Computed values

At the r²SCAN+rVV10 level, the reaction GeH2* → GeH* + H* (decomposition of an adsorbed fragment; the group's H moves to a surface Si atom that is bonded to its site) bridging neighbouring atoms of two dimers in one row (Si and Si) on otherwise clean Si(001)-2×1 (2.36 nm² cell) shows a transition-state interatomic distance of the H–Si bond made in the reaction of 1.80 angstrom, a TS bond length of the Ge–H bond that is cleaved of 1.80 angstrom and a ν$_i$(TS), lower bound of 521 cm-1.
At the r²SCAN+rVV10 level, the reaction GeH4(g) + Cl* → H* + GeH3Cl(g) (exchange with a surface group; the two bonds swap partners) at a surface Si atom on Cl-covered Si(001)-2×1, with one Ge atom just under the site (2.36 nm² cell) shows a transition-state interatomic distance of the H–Si bond made in the reaction of 1.59 angstrom, a transition-state interatomic distance of the Ge–Cl bond made in the reaction of 2.59 angstrom, a TS bond length of the H–Ge bond that is cleaved of 1.85 angstrom, a TS bond length of the Si–Cl bond that is cleaved of 2.44 angstrom and a ν$_i$(TS), lower bound of 296 cm-1.